Calculated properties

Within TASK, C on Si's site with added H near the interface of nitrided SiO2 on the polar faces of 4H-SiC (4H-SiC (0001) Si-face/SiO2 after nitridation, interface 1, 0.7 Å into the 4H-SiC) (remark: one site in one model; shallow levels aren't counted; the passivant doesn't stay bonded at the defect) is found to have a most stable defect charge state at the valence-band edge of 4H-SiC of 1 e and a q at E_F = E_CBM (4H-SiC) of -1 e.